DFT results

formula; space group; system; theory; remark; result
ordered Ga₀.₈₇₅Al₀.₁₂₅As; Fmm2; Zn_{Ga} (site 2 of 3), 1 out of 14; r2SCAN+D3(BJ)-ATM+SOC; doubtful: it includes the strain energy of another functional's geometry; substitution energy 0.73 eV
CoPt4Pd; P4/mmm; -; r2SCAN; -; "lattice constant a 2.734 Å; lattice constant c 11.71 Å; density 17.95 g/cm³; mean distance to the nearest neighbour 2.682 Å; mean distance from Pt to its 12 nearest neighbours 2.757 Å"
Hf2Ni2Zn3; C2/m; (100) surface, 8.2 Å film; r2SCAN; -; "mean distance to the nearest neighbour 2.430 Å; distance between the film's outermost nuclei 6.234 Å; shortest distance between two atoms 2.404 Å"
Hf₄BC₃; Pm3̄m; V_{Hf}⁰ (next to 6 C), calculated in a cell of 32 atoms; AM05; -; density of states within about 0.4 eV of the Fermi level 0.355 states/eV per atom
BaSi₂; P4₃32; Ti_{Ba}, 1 out of 8; PBEsol; -; "lattice constant a 6.574 Å; mean distance from the doped site to its 8 nearest neighbours 3.055 Å; change in volume per atom -3.998 %"
ZrRh₃Zn₂; P3̄m1; -; PET-MAD-S 1.6 (machine-learned potential); -; bulk modulus 176 GPa
TiV₂WN₂; Imm2; (010) facet, 6.3 Å thick; HSE06; -; calculated band gap 0.00 eV
Ca₄Sb₂S; I4̄2d; Hᵢ⁰, relative to the pure elements, supercell of 28 atoms; r2SCAN; -; formation energy 0.53 eV
VO; P4/nmm; (001) facet, 4.5 Å thick; mBEEF; -; net magnetic moment 1.44 μB/atom
Ru₃Pt₂; I4/mmm; -; r2SCAN; -; "lattice constant a 2.707 Å; lattice constant c 19.47 Å"
ZnGaAlSe₃Te; P1; As_{Te}, 1 out of 5; r2SCAN; doubtful; calculated widest gap near the Fermi level 1.259 eV
Fe₄Pd₅; I4/mmm; Co_{Fe}, 1 out of 12; PBEsol; -; "density of states within about 0.4 eV of the Fermi level 0.915 states/eV per atom; spin polarisation near the Fermi level -53.32 %; net spin moment of the cell 39.07 μB; largest spin moment on one atom 3.005 μB"
MnFe8Pt3; Cmmm; -; PBEsol+DMFT; not the ground state; "largest lasting moment of a d shell in the paramagnet 3.223 μB; largest instantaneous moment of a d shell 3.480 μB"
Rb₂WBr₆; Fm3̄m; (111) facet, 17.9 Å thick; r2SCAN; -; "mean distance to the nearest neighbour 2.781 Å; distance between the film's outermost nuclei 15.08 Å; shortest distance between two atoms 2.528 Å"
Ca₂Zn₃Ga₄Si; P4̄m2; Ga_{Zn}⁰ (4-fold site), relative to the pure elements, supercell of 30 atoms; GAM; doubtful: it includes the strain energy of another functional's geometry; formation energy -0.19 eV
CaPb2Te3; P-3m1; (10-10) surface, 11.8 Å film; r2SCAN; -; surface energy 0.48 J/m2
PbGeP₂O₈; C2/c; V_{Ge}⁰, relative to the pure elements, supercell of 48 atoms; HSE06; doubtful: it includes the strain energy of another functional's geometry; formation energy 13.08 eV
MnNiSn; F4̄3m; (110) facet, 8.2 Å thick; r2SCAN+rVV10; -; "density of states within about 0.2 eV of the Fermi level 0.431 states/eV per atom; largest spin moment on one atom 4.105 μB"
SrCuO₄; P1̄; (001) facet, 18.4 Å thick; r2SCAN; -; "mean distance to the nearest neighbour 1.736 Å; distance between the film's outermost nuclei 17.09 Å; shortest distance between two atoms 1.298 Å"
Rb₂MnHgCl₆; Fm3̄m; (100) facet, 10.8 Å thick; PBEsol; not the ground state; largest spin moment on one atom 4.276 μB
CdSn₄Se₅; I4/m; -; PBEsol; -; volume 25.6 Å³/atom
β-ZrSi; -; (100) facet, 9.3 Å thick; PET-MAD-S 1.6 (machine-learned potential); -; surface energy 2.41 J/m2
ZrCr₂Al₄; I4/mmm; (101) facet, 11.8 Å thick; r2SCAN-L; doubtful: it includes the strain energy of another functional's geometry; surface energy 1.67 J/m2
Ta₆Nb; R3̄; (101̄1) facet, 8.2 Å thick; r2SCAN+SOC; -; density of states within about 0.2 eV of the Fermi level 1.224 states/eV per atom